Calculated properties

pristine monoclinic HfO₂(1̄11), F atom (bonded to S; one of 5 alike) of intact adsorbed SF6, coverage 0.76 per nm² by r2SCAN ΔSCF on r2SCAN+rVV10 geometries (remark: its lab check passed, but had no case like this; less sure, as electrons probably drifted into a level that the hole pulls down) -> binding energy Eb of the fluorine 1s level with respect to the vacuum level of the surface without adsorbates (calibrated to one measured line) 694.41 eV
bare Si(100), with buckled dimers (p(2×2)), F atom (in C2F3O2; bonded to C; one of 3 alike) of reacted CF3COOH (split into C2F3O2 (on Si) and H (on Si)), coverage 0.85 per nm² by PBEsol ΔSCF on r2SCAN+rVV10 geometries (remark: other products may be lower) -> binding energy Eb of the fluorine 1s level with respect to the vacuum level of the surface without adsorbates (calibrated to one measured line) 692.43 eV
α-quartz SiO2(0001) with 9.7 geminal silanols per nm², F atom (bonded to Si of the surface) of reacted F2 (split into FHO (with OH from the slab, with no bond to the surface) and F (on Si)), coverage 0.70 per nm² by PBEsol ΔSCF on r2SCAN+rVV10 geometries (remark: its lab check passed, but had no case like this; other products may be lower) -> binding energy Eb of the fluorine 1s level with respect to the vacuum level of the surface without adsorbates (calibrated to one measured line) 692.52 eV
bare Ru(0001), F atom (bonded to 3 Ru of the surface; one of 2 alike) of reacted NF3 (split into N (on Ru) and 3 × F (on Ru)), coverage 0.99 per nm² by RPBE ΔSCF on r2SCAN+rVV10 geometries (remark: its lab check passed, but had no case like this; other products may be lower) -> EB(F 1s) (EF = 0, calibrated to one experimental line) 683.14 eV